Within r2SCAN on r2SCAN+rVV10 geometries, a free-standing (101) film of 8 cation layers cut from polar orthorhombic (Pca21) ZrO2 (polar axis c, with 1 × (O replaced by N on the positive face and O replaced by F on the negative face) per 37 Å² cell) (remark: not checked against measurements) is found to have an E_surf (mean of both faces, relative to the crystal and free HF and NH3 and H2O at 0 K) of 1.82 J m-2, an energy relative to the bulk monoclinic (P21/c) phase and free HF and NH3 and H2O at 0 K of 577.5 meV per cation, a relative energy of the parent bulk polymorph, referenced to bulk monoclinic P21/c of 50.0 meV per cation, an energy change from the bare film (per pair of charges put on the faces, taking up HF and NH3 and giving off H2O, negative if favorable) of -0.360 eV and an E_vac(P+ face) − E_vac(P− face) of -0.94 eV. Within PBEsol on r2SCAN+rVV10 geometries, a freestanding Hf₀.₅Zr₀.₅O₂ membrane with (110) faces and 8 cation layers, derived from the tetragonal P42/nmc polymorph (indexed on a 3.6 × 3.6 × 5.2 Å cell, Hf and Zr in alternate planes, in-plane lattice relaxed, with areas as cut, bare) (remark: not checked against measurements) is found to have an E_surf (mean of both faces) of 1.66 J m-2, an E_rel (reference: bulk monoclinic P21/c) of 445.6 meV per cation, a relative energy of the parent bulk polymorph, referenced to bulk monoclinic P21/c of 106.6 meV per cation and a magnitude of the vacuum-level step across the film of 0.01 eV. Within r2SCAN on r2SCAN+rVV10 geometries, a freestanding HfO₂ membrane with (111) faces and 8 cation layers, derived from the monoclinic P21/c polymorph (O → 2 F substitution, 4 per 49 Å² on each side) (remark: not checked against measurements) is found to have an E_surf (mean of both faces, relative to the crystal and free HF and H2O at 0 K) of -0.86 J m-2, a formation energy relative to bulk monoclinic P21/c and gas-phase HF and H₂O at 0 K of -163.2 meV per cation, an E(products) − E(reactants) per O replaced by 2 F when the clean slab reacts with HF and liberates H₂O of -1.780 eV and a magnitude of the vacuum-level step across the film of 0.00 eV.